Calculated properties

At the HSE06 hybrid DFT level, a neutral cesium-on-rubidium antisite defect in CsRbHgSn (space group Amm2) (32 atoms per supercell) shows a calculated widest DOS gap near the Fermi level EF of 0.694 eV and a calculated energy gap between occupied and unoccupied states of 0.694 eV. According to MACE-MPA-0 (machine-learned potential), Hf4IrAuSi4 (space group P4/m) has a formation enthalpy of -0.8 eV per atom. According to optPBE-vdW, Li2ZnSi (110) (space group F-43m) (4.2 Å thick layer) has a WF of 3.4 eV. At the r2SCAN+SOC level, Ti2Mo2Rh (110) (space group I4/mmm) (8.8 Å thick layer) (remark: doubtful: it includes the strain energy of another functional's geometry) shows an E_surf of 2.5 J m-2. According to r2SCAN meta-GGA, HfTaWSn (space group Pm) has a DOS within ~0.4 eV of EF of 0.546 states/eV per atom. According to SG4, a (111) thin film of Ag3ZnIn8 (around 11 Å in thickness) has a WF of 3.9 eV. According to DFT (PBEsol), the (001) surface plane of holmium dodecaboride (HoB12) (space group Fm-3m) (7.4 Å thick layer) has a ⟨dNN⟩ of 1.743 Å, a slab thickness d between the centres of the outermost atoms of 5.983 Å and a shortest interatomic contact of 1.635 Å. At the PET-MAD-S 1.6 (machine-learned potential) level, the (11-20) surface of MgHg3S3Se (space group R3m) (10.4 Å film) shows an E_surf of 0.3 J m-2. According to PBEsol+U, substitutional gallium on the cobalt site in CdCo2F6 (space group P-31m) (site fraction 1/6) (remark: doubtful: the moment doesn't fit the electron count, so bands are partly filled on this k-mesh) has a total spin magnetic moment of the cell of 15.04 Bohr magnetons and a maximum site-projected spin moment of 2.836 Bohr magnetons. According to r2SCAN meta-GGA, a neutral hydrogen interstitial defect in HfZn8 (space group I4/mmm) (supercell of 27 atoms, under hafnium-rich conditions) has an E_form of 0.3 eV. According to HSE06 hybrid DFT, a neutral vacant scandium site in Sc2AgGa2 (space group P4/mbm) (30-atom supercell, referenced to the pure elements) (remark: doubtful: it includes the strain energy of another functional's geometry) has an E_form of 3.2 eV. At the optPBE-vdW level, a neutral Al vacancy (next to 4 Al, 4 Ta and 4 Ti) in Ti2TaAl3 (space group Cmmm) (36-atom cell, from the pure elements) (remark: doubtful: it includes the strain energy of another functional's geometry) shows an E_form of 2.6 eV. At the HLE17 level, a neutral vacant indium site (next to 1 As and 3 P) in In5P4As (space group I-4) (30 atoms per supercell) shows a maximum site-projected spin moment of 0.407 Bohr magnetons. According to BEEF-vdW, a neutral calcium self-interstitial in Ca2Cu3ZnGe4 (space group P-4m2) (30 atoms per supercell) has a DOS within ~0.4 eV of EF of 0.312 states/eV per atom. According to r2SCAN meta-GGA, InAl3AsSb3 (space group Pm) has a cell length a of 7.522 Å, a unit cell dimension b of 4.340 Å and a lattice parameter c of 7.547 Å. According to SevenNet-0 (machine-learned potential), Sc6IrRh3Sn2 (space group I4mm) has a formation enthalpy of -0.9 eV per atom.